First-principles data

When [Cu(C4H4O4)(H2O)2]⁻ in aqueous solution (seesaw, singlet, ligand bound by 2 carboxyl O; ligand, in any protonation state: succinate) is calculated with B3LYP-D4/C-PCM with 12 explicit outer waters, the mean bond length from Cu to the ligand's carboxyl O is 2.242 Å, the mean bond length from Cu to water is 2.158 Å, the number of hydrogen bonds donated to the outer waters is 4 and the number of hydrogen bonds accepted from the outer waters is 9.